Calculated properties

the aqueous cleavage of the Ta-N bond of TaO(OH)2-NHTaO(OH)2 (a cluster model of the oxidised surface of a nitride of Ta) by H3PO4, 3 further explicit waters, etchant at 1 mol/L, a path on which the metal first binds the new group | ωB97M-V/C-PCM//B3LYP-D4 (remark: this method missed its lab check; the metal has fewer neighbors than in many solids, so may react far more easily than its film; the metal may hold too few waters; ωB97M-V's barriers on metals are below measured ones; forms with a further bridge, which can be much lower, were left out) | ΔG‡ at 25 °C (maximum rise in G from the reactants or any prior on- or off-path minimum) 91.4 kJ mol⁻¹ | log10 of the per-bond transition state theory rate in s⁻¹ at 25 °C in 1 M etchant -3.2
pristine Co(0001), surface Co atom (bonded to 9 Co, and to S of the adsorbate; 0.1 Å above the adsorbate-free surface's top heavy atom; one of 2 alike) beside intact adsorbed MeSH, at a coverage of 1.19/nm² | r2SCAN+rVV10 (remark: at best metastable, as a reacted form is lower) | shortest Co–Co bond 2.43 Å | largest bond length d(Co–Co) 2.54 Å | Co–S bond length to the adsorbate 2.20 Å
C on O's site with added H near the interface of amorphous SiO2 on amorphous InGaZnO4 (model 2), in the amorphous SiO2, 1.7 Å away from interface 1 | HISS (remark: one site in one model; not checked against measurements) | passivation reaction energy referenced to H2 molecules, with the Fermi level at mid-gap of amorphous InGaZnO4 (negative = exothermic) -1.36 eV
Si0.5Ge0.5(100)-(2×1), with one H on each dimer atom, Hf atom (bonded to 4 Cl and H) of intact adsorbed HfCl4, coverage 0.82 per nm² | r2SCAN ΔSCF on r2SCAN+rVV10 geometries (remark: not checked against measurements; one random arrangement of the alloy; less sure, as electrons probably drifted into a level that the hole pulls down; less sure for a transition metal in a compound) | Hf 4f7/2 XPS peak shift in binding energy, referenced to Hf with 4 bonded Cl neighbours in HfCl4 vapour -1.94 eV | final-state effect on the Hf 4f7/2 core-electron binding energy shift from Hf bonded to 4 Cl in gaseous HfCl4 -1.58 eV
rutile tin(IV) oxide [P42/mnm, #136], (N(O)–F(O)) defect complex, lowest-energy configuration for each charge state | DD-r2SCAN (remark: not checked against measurements) | lowest principal elastic dipole moment at charge 0 (positive sign: defect expands the lattice) 0.9 eV | intermediate eigenvalue of the elastic dipole tensor in charge state 0 (positive for lattice expansion) 5.9 eV | largest principal value of the elastic dipole tensor in charge state 0 (positive for lattice expansion) 8.3 eV
La3In4Ge [I4/mcm, #140], geometry optimized at the r²SCAN level | DFT (r2SCAN) | ρλ along the a axis at constant λ 30.5 ×10⁻¹⁶ Ω m² | ρ₀λ product along c (constant mean free path approximation) 28.7 ×10⁻¹⁶ Ω m² | ρλ (constant λ, from direction-averaged σ) 29.9 ×10⁻¹⁶ Ω m²
bare Ru(0001) surface, reaction RuO4 → RuO3* + O* at a full inhibitor layer of 2,2,6,6-tetramethyl-3,5-heptanedione (enol) (bound by Hthd → C11H19O2* + ½ H2; 1.9 per nm²), 1.57 nm² periodic slab model | optB88-vdW//r2SCAN+rVV10 (remark: not checked against measurements; other bonds change too; the inhibitors move aside, over an unknown barrier) | adsorbed-product state energy with respect to the isolated reactants -5.03 eV
layer of adsorbed N(CH3)2 on the Si-terminated IrSi(011) slab (axes labelled so that b < a < c), periodic surface cell of 1.57 square nanometres | optB88-vdW//rev-vdW-DF2 (remark: not checked against measurements) | coverage-dependent average formation energy per adsorbate, θ = 0.6 nm⁻², relative to CH4, NH3 and H2 in the gas phase 0.67 eV | coverage-dependent average formation energy per adsorbate, θ = 1.3 nm⁻², relative to CH4, NH3 and H2 in the gas phase 0.67 eV | coverage-dependent average formation energy per adsorbate, θ = 1.9 nm⁻², relative to CH4, NH3 and H2 in the gas phase 0.64 eV | coverage-dependent average formation energy per adsorbate, θ = 2.5 nm⁻², relative to CH4, NH3 and H2 in the gas phase 0.63 eV | coverage-dependent average formation energy per adsorbate, θ = 3.2 nm⁻², relative to CH4, NH3 and H2 in the gas phase 0.64 eV | coverage-dependent average formation energy per adsorbate, θ = 3.8 nm⁻², relative to CH4, NH3 and H2 in the gas phase 0.66 eV
bond scission in adsorbed C2H6 to give 2 CH3* on the Al/Sc-terminated surface of Al3Sc(111) | harmonic transition-state theory on RPBE//rev-vdW-DF2 | log10 of the reverse rate constant in s⁻¹ at 300 °C, per site at unit coverages -4.5 | log10 of the reactive uptake coefficient per gas-surface collision at T = 300 °C -24.6
third transition state in the aqueous cleavage of the Si-Si bond of SiH(GeH3)2-SiH3 (a cluster model of SiGe) by HF2⁻, 3 further explicit waters, etchant at 1 mol/L, associative path; at this point: 2 H transfers | B3LYP-D4/C-PCM | Si–Si distance to the leaving group 4.013 Å | abs(ν_imag) 266 cm-1
hydroxylated wurtzite ZnO(0001), with 5.6 bridging OH per nm², N atom (in C6H6N; bonded to H and C, and to Zn of the surface) of the adsorbed product of the step OH* + aniline → NHPh* + H2O, coverage 0.92 per nm² | r2SCAN+rVV10 (remark: the slab has an unscreened polarization field; the product may have lower forms) | bond length d(N-H) 1.01 Å | bond length d(N-C) 1.36 Å | N–Zn bond length to the surface 1.95 Å | z coordinate relative to the highest non-hydrogen atom of the slab without adsorbate 0.8 Å
polar orthorhombic (space group No. 29) Hf0.5Zr0.5O2 co-substituted with La (6.25% of cation sites) and Al (6.25% of cation sites) plus compensating O-site vacancies (3.12% of O sites), mechanically free, single Hf14Zr14La2Al2O62 SQS, monodomain, long axis as 1, polarization as 3, sign of P taken from the fluorite reference | hybrid DFT (HSE06) (remark: not checked against measurements; the polar phase is strongly distorted) | piezoelectric tensor component d33 -2.4 pm/V | piezoelectric tensor component d31 -2.2 pm/V | piezoelectric tensor component d32 -3.5 pm/V | piezoelectric tensor component d15 -4.7 pm/V | piezoelectric tensor component d24 12.9 pm/V | d33,f of a substrate-clamped film along the c axis -3.91 pm/V
the gas-phase reaction Zn(N(CH3)2)(C2H5) → Zn(C2H5) + N(CH3)2 | r2SCAN-D4//PBE0-D3(BJ) (remark: not checked against measurements) | reaction enthalpy at 298 K 261.9 kJ mol⁻¹
reaction Ni(iPr-dad)2* → Ni(CH3CH(CH3)NCHCHNC(CH3)CH3)(iPr-dad)* + H* on Ni/Si-terminated NiSi(111) precovered with 13.0 Si per nm², 1.54 nm² cell, iPr-dad: 1,4-diisopropyl-1,4-diazabutadiene | harmonic transition-state theory on RPBE//rev-vdW-DF2 (remark: the surface itself rearranges; the search may have missed a lower arrangement of the layer) | log10 of the reverse rate constant in s⁻¹ at 300 °C, per site at unit coverages -2.2
F adsorbed on clean cubic TaN(100), coverage 15.6 nm⁻², in-plane supercell area: 0.77 nm2 | r2SCAN+rVV10 (remark: a rebuilt layer, which a real surface needn't reach; from a provisional projection; r2SCAN+rVV10's magnetism here may be an artefact; the slab may be too thin; the starting surface has a lower form) | back-bond strength as mean ICOHP before modification, Ta–N bonds that stay intact at surface Ta bonding to 1 added F -3.91 eV | ⟨ICOHP⟩ of intact Ta–N backbonds, after modification, surface Ta with 1 added F -3.99 eV
gas-phase ion-pair formation e⁻ + ZrCl4(NMe3) → ZrCl3(NMe3)⁺ + Cl⁻ + e⁻ | ωB97M-V//ωB97X-D3(BJ) (remark: not checked against measurements) | 0 K thermochemical threshold energy 6.90 eV